First-principles data

optB86b-vdW gives BaSrHfZrO6 (P4/nmm) (remark: doubtful: it includes the strain energy of another functional's geometry) an energy relative to the composition-weighted average of BaSrHf2O6 and BaSrZr2O6 in their P4/mmm forms of -0.180 meV per atom.
MACE-MPA-0+D3(BJ) (machine-learned potential) predicts that Ba2Sr2Hf3ZrO12 (P4mm) (remark: doubtful: the cell and its end members may not have kept one structure) has an energy relative to the composition-weighted average of BaSrHf2O6 and BaSrZr2O6 in their P4/mmm forms of 0.892 meV per atom.
DFT-PBE predicts that Ba2Sr2HfZr3O12 (P4mm) (remark: doubtful: it includes the strain energy of another functional's geometry) has an energy relative to the composition-weighted average of BaSrHf2O6 and BaSrZr2O6 in their P4/mmm forms of -0.090 meV per atom.